First-principles data

Calculations on an isolated sheet of tetragonal Cl1 Fe1 O4 W1 (space group P4/nmm, tetragonal) (number of layers: 2) with PBEsol+DMFT (remark: not the ground state) yield a maximum PM-phase persistent d-shell moment of 4.675 μ_B and a largest instantaneous d-shell magnetic moment of 4.707 μ_B.

With r2SCAN-L, we obtain for a neutral N interstitial defect in rhombohedral C3 Nb3 Ti1 (space group R3m, rhombohedral) (pure-element reservoirs, 28-atom supercell) (remark: doubtful: it includes the strain energy of another functional's geometry) an E_f of -2.98 eV.

Calculations on triclinic Rb1 S2 Se1 (space group P1, triclinic) with optB88-vdW yield a harmonic mean of the directional hole effective masses of 0.975 m₀.

Calculations on the (11-20) face of monoclinic Au1 Pd2 Pt1 (space group C2/m, monoclinic) (6.9 Å thick layer) with vdW-DF2 (remark: doubtful: it includes the strain energy of another functional's geometry) yield a surface formation energy of 1.13 J/m².

Calculations on a neutral missing Hf atom in Hf2CSe MAX phase (pure-element reservoirs, 32-atom supercell) with DFT-r2SCAN yield an E_f of 3.57 eV.

With AM05, we obtain for Zr5Se2S2 (space group C2/m) a density of electronic states g(E) within roughly 0.4 eV on either side of the Fermi level of 0.629 states/eV per atom.

Calculations on a neutral Fe vacancy in K2FeO6I (space group Fm-3m) (40-atom cell, from the pure elements) with r2SCAN+rVV10 (remark: not the ground state) yield an E_f of 7.18 eV.

Calculations on Pd on the In site in cubic In2 Pt1 (space group Fm-3m, cubic) (1 out of 16) with TM (remark: doubtful: it includes the strain energy of another functional's geometry) yield a substitutional energy of 0.65 eV.

With DFT-PBEsol, we obtain for the (11-20) surface of Hf4GeC2P (space group P-6m2) (8.3 Å film) a workfunction of 3.69 eV.

Calculations on rhombohedral Cu1 Sr1 (space group R-3m, rhombohedral) with optB88-vdW (remark: doubtful) yield an average Fermi velocity of 4.517 10⁵ m/s.

With DFT-HSE06, we obtain for triclinic Ag4 Al1 Ga3 Se8 (space group P1, triclinic) a computed bandgap energy of 1.72 eV.

Calculations on Ti on the Sc site (next to 10 Cu and 8 Ni) in orthorhombic Cu5 Ni5 Sc2 (space group Pmmm, orthorhombic) (1 out of 4) with SCAN+rVV10 (remark: doubtful: it includes the strain energy of another functional's geometry) yield a substitutional energy of 1.48 eV.

With DFT-PBEsol, we obtain for the (110) face of cubic La1 O6 Os1 Ra2 (space group Fm-3m, cubic) (9.1 Å thick layer) (remark: not the ground state; doubtful) a density of electronic states g(E) within roughly 0.2 eV on either side of the Fermi level of 0.241 states/eV per atom, a degree of spin polarisation around E_F of 77.17 % and a largest on-site spin moment of 1.024 μ_B.

Calculations on orthorhombic ordered InP0.2As0.8 (space group Imm2, orthorhombic) with SevenNet-0 (machine-learned potential) yield a shear modulus (VRH average) of 18.21 GPa, an aggregate Young's modulus Y (VRH) of 47.95 GPa, a ν_H of 0.317, a Vickers hardness predicted by an empirical model of 2.749 GPa, a longitudinal acoustic velocity (polycrystalline average) of 3.613 km s⁻¹ and a polycrystalline transverse sound velocity of 1.870 km s⁻¹.

Calculations on a neutral Sn self-interstitial in trigonal Mg4 O8 Si1 Sn1 (space group P3m1, trigonal) (pure-element reservoirs, 42-atom supercell) with GAM yield an E_f of 3.13 eV.

Calculations on Sn on the In site in tetragonal ordered In0.5Al0.5Bi (space group I-42d, tetragonal) (1 out of 8) with DFT-r2SCAN yield a substitutional energy of 0.69 eV.

Calculations on the (010) face of monoclinic Al2 Ge2 O7 (space group P21/c, monoclinic) (14.4 Å thick layer) with HSEsol yield an electron affinity χ of 4.17 eV.

With DFT (LDA), we obtain for the (100) face of orthorhombic Bi2 Ca3 H1 Na1 (space group Immm, orthorhombic) (11.5 Å thick layer) a workfunction of 2.79 eV.

With DFT-HSE06, we obtain for the (11-20) face of rhombohedral Ag2 Cu7 (space group R-3, rhombohedral) (4.6 Å thick layer) (remark: doubtful: it includes the strain energy of another functional's geometry) a surface formation energy of 1.22 J/m².

Calculations on a neutral Re vacancy (site 2 of 2) in Mo3Re2S10 (space group Cm) (30-atom cell) with rVV10 (remark: doubtful: the average over energy may be far from the value at the Fermi level itself, and can even change the other way) yield a density of electronic states g(E) within roughly 0.4 eV on either side of the Fermi level of 0.329 states/eV per atom.

Calculations on the (0001) face of rhombohedral Ag1 Pt4 (space group R-3m, rhombohedral) (11.6 Å thick layer) with DFT-r2SCAN yield a workfunction of 5.84 eV.

With DFT-r2SCAN, we obtain for the (100) surface of TiPd5Cu2 (space group I4/mmm) (9.8 Å film) a density of electronic states g(E) within roughly 0.2 eV on either side of the Fermi level of 0.332 states/eV per atom.

With DFT-HSE06, we obtain for the (100) face of tetragonal Al1 Fe1 La2 O6 (space group I4/m, tetragonal) (10.8 Å thick layer) (remark: not the ground state) a computed bandgap energy of 3.35 eV.

With PET-OMat-S (machine-learned potential), we obtain for Pd substituting for Ni in NiCo2S4 (space group I41/amd) (1 in 4) a substitutional energy of 0.49 eV.